First-principles data

* N interstitial at the coincidence-site-lattice interface between tetragonal WSi2(110) and Ti-terminated TiN(111), one solute atom per 0.71 nm², matched at 4:9 surface cells, rotated by 0.2°, TiN strained by 1.2% and 0.4%: PBEsol (remark: the same calculation in r2SCAN missed its lab check; an idealized interface, with no sites tried inside the TiN; the conductor would break within itself first) ΔW_sep per solute atom (Rice-Wang), solute on the TiN fracture surface, negative for embrittlement -1.78 eV
* Ru-for-Si substitution at the Σ11 (113)[1-10] symmetric tilt grain boundary in cubic fluorite-type CoSi2, one solute atom per 0.94 nm²: RPBE (remark: not checked against measurements; the fracture surfaces are metastable) effect of solute on work of separation, per solute atom, Rice-Wang (positive = cohesion-enhancing, negative = embrittling), ground-state solute site on either fracture surface -0.40 eV